DFT results

Ni3Fe (space group #123)
functional: DFT (PBEsol)
electronic DOS in a window of about ±0.4 eV centered on the Fermi energy: 1.248 states/eV per atom
DOS spin polarization near EF: -45.57 %
largest local spin magnetic moment μ_spin: 2.576 μ_B
observed: Ni3Fe (phase not stated): ordered moment 2.91 μB (for Fe)

(010) BaAg5Zn2 surface (space group #71), film thickness 7.6 Å
functional: DFT (PBEsol)
remark: doubtful
electronic DOS in a window of about ±0.2 eV centered on the Fermi energy: 0.512 states/eV per atom

LaScC (space group #59), substitutional Ba impurity at the La site, 1 out of 12
functional: AM05
electronic DOS in a window of about ±0.4 eV centered on the Fermi energy: 0.952 states/eV per atom

CoNiGe4 (space group #69), neutral vacancy on the Ni sublattice, 24-atom supercell, referenced to the pure elements
functional: SOGGA
remark: doubtful: it includes the strain energy of another functional's geometry
defect formation enthalpy ΔHf: 1.14 eV